Calculations on the (10-10) surface of Zr3CoNi2Al3 (space group P-62m) (11.7 Å film) with MS-B86bl (remark: doubtful: it includes the strain energy of another functional's geometry) yield a surface energy of 2.14 J/m².
Calculations on In4ZnBa (space group Cmcm) with DFT-HSE06 yield a computed energy gap of 0.00 eV.
With r2SCAN+rVV10, we obtain for the PtFeTi2Sb2 (110) surface (space group I-42d) (4.3 Å film) a conduction band minimum below the vacuum level of 4.09 eV.
With DFT-PBEsol, we obtain for the Bi2HgRb2Cs2 (11-20) surface (space group R-3m) (12.7 Å film) a computed energy gap of 0.45 eV.
With mBEEF, we obtain for the (010) surface of Ag2HgGeS3Te (space group Cm) (4.0 Å film) (remark: doubtful: it includes the strain energy of another functional's geometry) a surface energy of 0.26 J/m².
Calculations on the CuAg3 (11-20) surface (space group P-6m2) (7.0 Å film) with HSEsol yield a computed energy gap of 0.00 eV.
With HSE12s, we obtain for the (10-10) surface of WCoGe (space group P-62m) (15.6 Å film) (remark: doubtful: it includes the strain energy of another functional's geometry) a surface energy of 1.65 J/m².
Calculations on ordered Sc0.25In0.5Al0.25N (space group I-4) with MS0 yield an average electron effective mass of 0.32 m0.
Calculations on vanadium on the W site (site 3 of 4) in W3Ta2 (space group P4/mmm) (1 in 24) with OFR2 (remark: doubtful: it includes the strain energy of another functional's geometry) yield an energy of substitution of 0.10 eV.
Calculations on a N_O center in BaRb2O2 (space group C2/m) (1 in 14) with DFT-HSE06 (remark: doubtful: the moment doesn't fit the electron count, so bands are partly filled on this k-mesh) yield a computed widest DOS gap near the Fermi level EF of 0.354 eV, a computed highest occupied to lowest unoccupied eigenvalue gap of 0.000 eV, a total spin magnetic moment of the cell of 1.5 μ_B and a largest single-site spin moment (m_max) of 1.681 μ_B.
Calculations on a V_Zr^{0} center in Ni3ZrGe2 (space group P63/mmc) (36-atom cell, from the pure elements) with MACE-MPA-0 (machine-learned potential) yield a defect formation energy of 3.07 eV.
With DFT-r2SCAN, we obtain for an In_Sn center in SnHgCu2SSe3 (space group Cm) (1 in 4) a unit-cell parameter a of 8.156 Å, a lattice constant b of 8.166 Å, a lattice constant c of 7.001 Å, a ⟨d⟩ from the doped site to its 4 NNs of 2.570 Å and a ΔV/V (per-atom volumes) of -0.180 %.
With optPBE-vdW, we obtain for a V_Pd^{0} center in Cu4Pd (space group C2/m) (30-atom cell, Pd-rich) (remark: doubtful: it includes the strain energy of another functional's geometry) a defect formation energy of 1.00 eV.
Calculations on a Te_Cl center in a sheet of HfS2Cl2 (1 in 12) with DFT (LDA) yield a conduction band minimum below the vacuum level of 5.63 eV.
Calculations on a V_Se^{0} center (next to 3 Ge) in ScGeSbSe4 (space group R3m) (28-atom cell) with DFT (LDA) yield a D(E) averaged from about 0.4 eV below to about 0.4 eV above EF of 0.369 states/eV per atom.
Calculations on Re substituting for Co in Heusler MnCo2Si (space group Fm-3m) (1 in 16) with MACE-MPA-0 (machine-learned potential) yield an energy of substitution of 0.91 eV.